DFT results

Compound, Symmetry, Functional, Result
Ca2(O2)Br3, C2/m, r²SCAN+rVV10, O NQCC (absolute value) 13.7 MHz; highest nuclear quadrupole resonance frequency of oxygen 3.67 MHz
SrFeGe3, I4mm, r2SCAN meta-GGA, average Bader volume per Sr atom 18.2 Å³; average Bader volume per Fe atom 15.3 Å³; average Bader volume per Ge atom 22.1 Å³
Hf2ZnIn, P4/mmm, r2SCAN meta-GGA, color coordinate L* 74; CIE 1976 a* coordinate 3; CIE 1976 b* coordinate 3; C* (CIELAB color) 4
LiCoBO3, P-1, r²SCAN+U, Co NQCC (absolute value) 50.5 MHz; highest nuclear quadrupole resonance frequency of cobalt 10.8 MHz; main component Vzz of the EFG tensor at B 2.72 ×10²¹ V/m²; asymmetry parameter of the electric field gradient at B 0.14; B NQCC (absolute value) 2.67 MHz; highest nuclear quadrupole resonance frequency of boron 1.34 MHz